r2SCAN+rVV10 predicts that a substrate-free Hf$_{0.5}$Zr$_{0.5}$O$_2$ film 8 cation layers thick, cut parallel to the (001) plane of the monoclinic P21/c crystal (bare, with alternating planes of hafnium and zirconium) (remark: not checked against measurements) has a longitudinal surface stress along the 5.11 Å edge of the surface cell (negative if compressive) of 2.92 N/m, a surface stress f$_⊥$ (perpendicular to the 5.11 Å cell edge, positive for tension) of 4.20 N/m and a magnitude of the surface stress f$_{xy}$ (x along the 5.11 Å cell edge) of 5.46 N/m.